DFT results

elemental silicon, (111) facet, 9.4 Å film with H-terminated surfaces
functional: PBEsol
ionization energy: 4.78 eV

molybdenum(IV) selenide, two-dimensional structure
functional: r2SCAN
ionization energy: 5.56 eV